Simulation summary

With r²SCAN, we obtain for FeCo3Ni3 (No. 176) a formation energy of -0.05 eV/atom. With r²SCAN, we obtain for FeNi5Al2 (No. 65) a formation energy of -0.39 eV/atom. Calculations on RbYCdS3 (No. 63) with r2SCAN+rVV10 yield a formation energy of -1.67 eV/atom. Calculations on SrAcZn2 (Fm-3m) with r²SCAN yield a formation energy of -0.24 eV/atom. Calculations on HfIn (No. 123) with r2SCAN+rVV10 yield a formation energy of -0.28 eV/atom. Calculations on Ti2Ni21B6 (No. 225) (no spin) with r²SCAN yield a formation energy of -0.36 eV/atom. Calculations on SiN2 (No. 205) with r²SCAN yield a formation energy of -0.62 eV/atom. With optB86b-vdW, we obtain for Hg2Tl2Te (No. 166) a formation energy of -0.15 eV/atom. With r²SCAN, we obtain for CuPt3(SO4)4 (No. 2) a formation energy of -1.02 eV/atom. With r2SCAN+U, we obtain for Sr7BiW16O48 (P1) a formation energy of -2.38 eV/atom. With r²SCAN, we obtain for V64AlSi31C32 (No. 187) a formation energy of -0.59 eV/atom. Calculations on PrRhIn2 (No. 63) with r²SCAN yield a formation energy of -0.72 eV/atom. With r²SCAN, we obtain for SrAl2SiO3N2 (No. 19) a formation energy of -2.55 eV/atom. Calculations on CaHg3Cd8S12 (No. 1) with HSEsol yield a formation energy of -0.74 eV/atom. Calculations on Ca3PdN (No. 221) with r²SCAN yield a formation energy of -0.75 eV/atom. With r²SCAN, we obtain for W5InB18 (No. 156) a formation energy of -0.08 eV/atom. Calculations on Cd2Pb2Sb3 (C2/m) with r2SCAN+rVV10 yield a formation energy of -0.05 eV/atom. With r²SCAN, we obtain for WIr31 (No. 221) (no spin) a formation energy of -0.03 eV/atom. With r²SCAN, we obtain for La2Cu5Ga3 (No. 99) a formation energy of -0.37 eV/atom. Calculations on TiTa3O6 (No. 148) with r2SCAN+rVV10 yield a formation energy of -2.82 eV/atom. With HSE06, we obtain for K2Ge2O5 (No. 15) a formation energy of -1.80 eV/atom. With r²SCAN, we obtain for Sr2ZnS3 (No. 62) a formation energy of -1.93 eV/atom. Calculations on dolomite-type BaSn(BO3)2 with HSE06 yield a formation energy of -2.48 eV/atom. With r²SCAN, we obtain for ScFe4Al8 (No. 139) a formation energy of -0.37 eV/atom.